First-principles data

r²SCAN+rVV10 run on β-Si3N4(0001) terminated with 6.0 NH2 and 6.0 NH groups per nm², reaction N-H* + SiMe3(NHSiMe3) → N-SiMe2(NHSiMe3)* + CH4 (first ligand exchange), slab area 1.50 nm² per cell finished: length of the newly formed Si–N bond in the product = 1.72 Å